First-principles data

| formula | space group | case | functional | remark | result |
|---|---|---|---|---|---|
| BaThCd4 | #191 | - | r2SCAN | - | computed band gap 0.00 eV |
| ScSbS3 (001) surface | #62 | - | r2SCAN+rVV10 | - | ionization potential 6.06 eV |
| Ge12Sb6NTe24 | #1 | no spin | r2SCAN+rVV10 | - | formation energy 0.03 eV/atom |
| Cu2ZnSiTe2S2 | #5 | - | a search for surface states (r2SCAN) | a learned potential puts a cut that couldn't be used 0.09 J/m² lower | computed part of the gap that surface states fill 0.62 eV; computed reach of filled surface states into the gap 0.00 eV; computed reach of empty surface states into the gap 0.62 eV |